DFT results

| Formula | Symmetry | Case | Functional | Remark | Result |
|---|---|---|---|---|---|
| Ca₂CoPt₃Si₄ | No. 115 | neutral point defect Caᵢ, periodic cell with 30 atoms | SOGGA | doubtful | net spin moment of the cell 0.568 μB |
| Nb₂W₂Mo | No. 42 | - | PBEsol | - | density of states within about 0.2 eV of the Fermi level 0.534 states/eV per atom |